First-principles data

Compound & Case & Theory & Remark & Average polar displacement of Sr along a [Å] & Mean polar displacement Δ_Sr along b [Å] & Mean polar off-centring of strontium along the c axis [Å] & Formal-charge ionic polarization [μC/cm²] \\
\hline
rock-salt-structured SrO with Sr-site Be substitution (4 in 16 f.u.) & one SQS realization, zero-stress geometry, s.g. P1, a ≤ b ≤ c in pseudocubic notation & r²SCAN+rVV10 & not checked against measurements; includes local shifts around the defects & 0.029 & 0.080 & 0.044 & 15.1 \\